First-principles data

intergranular diffusion of Re along the Σ5 (310)[001] symmetrical tilt boundary in fcc Ir | RPBE (remark: the same calculation in r2SCAN missed its lab check; may depend on the cell's width) | migration barrier of the Re interstitial or interstitialcy (along [1-30]) 0.87 eV